crystal, symmetry, case, functional, remark, result
o-hafnia, "Pca2_1, no. 29", "substitutional In impurity at the Hf site (InHf), charge +1, spin 1, about C1 symmetry, nucleus: Hf with 7 O at 2.04 to 2.21 Å, 2.18 Å from the atom with the most spin", DD-PBE0 on HSE06 geometries, "a lower, rearranged state exists; the electron may be partly the host's own", N↑ − N↓ in the atom's Voronoi cell -0.016 electrons
F/a-SiO2 at 4.1 F atoms nm⁻², -, "surface O atom (bonded to 2 Si, and to Hf of the adsorbate; 0.5 Å below the adsorbate-free surface's top heavy atom) beside intact adsorbed HfCp(NMe2)3, adsorbed at an areal density of 0.69/nm²", r2SCAN on r2SCAN+rVV10 geometries, "one small patch, and a learned potential made the glass; the surface is metastable, as it has a lower form", O Bader charge (ground state) -1.59 e; Bader charge of O with the core hole (hole charge included) -0.93 e